ReSTe [F-43m], Cu substituting for Re, 25% Cu by r2SCAN => calculated energy of the lowest unoccupied state relative to the highest occupied state 0.000 eV
PtCu3 [I4/mmm] by r2SCAN => lattice constant a 3.729 Å, length of lattice vector c 7.209 Å
ordered Hf₀.₅Zr₀.₂₅Ti₀.₂₅N [R-3m, rhombohedral] by PBEsol => volume 11.0 A^3/atom
HfRuPdGa [I-4m2, tetragonal], (100) surface, 6.3-Å-thick slab by PBEsol => electronic density of states near the Fermi level (within about 0.2 eV) 0.742 states/eV per atom
La₃CoAl₃Sn₂ [P-62m, hexagonal], (10-10) surface, 19.2-Å-thick slab by HSE06 (remark: doubtful: it includes the strain energy of another functional's geometry) => E_surf 0.92 J/m^2
Sc₂Zr₃N₄ [P-3m1, trigonal], (10-10) surface, 11.1-Å-thick slab by r2SCAN => ⟨d_NN⟩ 2.172 Å, z_max − z_min of the slab's atomic positions 9.905 Å, minimum nearest-neighbour distance 2.015 Å
La₃SnO₂ [I4/mmm, tetragonal], neutral La self-interstitial, periodic cell with 30 atoms by HSE06 => electronic density of states near the Fermi level (within about 0.4 eV) 0.331 states/eV per atom
Y2Pt6P [R-3m], (0001) surface, 17.0 Å film by HSE06 => calculated E_gap 0.00 eV
HfNbSn₂S₈ [P3m1, trigonal], vanadium-on-Sn substitution (site 2 of 2), 1-in-6 replacement by TM (remark: doubtful) => spin polarisation of the electronic states near the Fermi level -24.38 %, total spin magnetic moment of the cell 0.799 μ_B
Ge₂SnN₄ [R3m, rhombohedral] by PBEsol => electron band mass 0.15 m0
Se (selenium) [Cmcm, orthorhombic], (010) surface, 7.8-Å-thick slab by HSE06 (remark: doubtful) => electronic density of states near the Fermi level (within about 0.2 eV) 0.374 states/eV per atom
PdCuAl₂ [Fm-3m, cubic] by HSE06 => electronic density of states near the Fermi level (within about 0.4 eV) 0.166 states/eV per atom
Hf₅TaC₂ [P3m1, trigonal] by r2SCAN => formation energy per atom -0.52 eV/atom
alpha-dicobalt silicide, (110) surface, 8.8-Å-thick slab by LDA => WF 4.83 eV
Zr₂Ni₂In [Cmmm, orthorhombic], (110) surface, 3.8-Å-thick slab by r²SCAN+rVV10 (remark: doubtful) => electronic density of states near the Fermi level (within about 0.2 eV) 1.291 states/eV per atom
ordered Mg₀.₅Zn₁.₅AgF₅ [Cm, monoclinic] by r2SCAN => formation energy per atom -2.43 eV/atom
La4Zn3Ga [R-3m] by r2SCAN => electronic density of states near the Fermi level (within about 0.4 eV) 0.905 states/eV per atom, G_Hill 26.51 GPa, Young's modulus (Voigt–Reuss–Hill average) 67.62 GPa, C11 91.93 GPa, C12 32.30 GPa, C13 26.42 GPa
CsNaTe [P4/nmm, tetragonal], (100) surface, 7.9-Å-thick slab by LDA => electron affinity χ 2.56 eV
Pd6Bi5AsSb2 [P1], far pair by MS-B86bl (remark: doubtful: it includes the strain energy of another functional's geometry) => pair interaction energy (negative = attractive) -0.162 eV
SrCaRuCuO6 [R3] by optB88-vdW => max. atomic spin moment m_s 0.990 μ_B
Nb [Im-3m], Cr substituting for Nb, 1 in 32 by r2SCAN => lattice constant a 3.292 Å, average of the 8 shortest interatomic distances from the doping site 2.762 Å, volumetric strain based on volume per atom -1.204 %
Rb₂PbZnF₆ [Fm-3m, cubic] by PBEsol => calculated widest DOS gap near the Fermi level E_F 3.770 eV, calculated energy of the lowest unoccupied state relative to the highest occupied state 3.770 eV
La₅Ag₂Sb [I4/mcm, tetragonal], neutral Ag vacancy, periodic cell with 32 atoms by PBEsol => electronic density of states near the Fermi level (within about 0.4 eV) 1.324 states/eV per atom
CaRuB [P4/nmm, tetragonal], neutral Ru vacancy, periodic cell with 24 atoms by MVS => electronic density of states near the Fermi level (within about 0.4 eV) 0.500 states/eV per atom